Simulation summary

Ti2Fe2RhPtAl2 (space group P-4m2) by PET-OMat-S (machine-learned potential) => lowest optical phonon frequency at Γ (imaginary shown as negative) 127.6 1/cm
AuCuZn2 (space group Pmmn), -0.8% biaxial strain in the (001) plane by GGA-PBEsol => lowest optical phonon frequency at Γ (imaginary shown as negative) 65.32 1/cm
Ru5Mn3 (space group I4/mmm) by MACE-MPA-0 (machine-learned potential) (remark: not the ground state) => lowest optical phonon frequency at Γ (imaginary shown as negative) 110.1 1/cm
Hf2AgAs4 (space group P-4m2) by PET-MAD-S 1.6 (machine-learned potential) => lowest optical phonon frequency at Γ (imaginary shown as negative) 42.72 1/cm
Ru3ZnSi2 (space group P4/mmm) by PET-OMat-S (machine-learned potential) => lowest optical phonon frequency at Γ (imaginary shown as negative) 45.27 1/cm
MgSc2Rh (space group P4/mmm) by DFT-LDA => lowest optical phonon frequency at Γ (imaginary shown as negative) 131.8 1/cm
CdZn3S3Te (space group R3m) by N12 => lowest optical phonon frequency at Γ (imaginary shown as negative) 69.61 1/cm
Ge (space group Ia-3) by DFT-LDA => lowest optical phonon frequency at Γ (imaginary shown as negative) 75.36 1/cm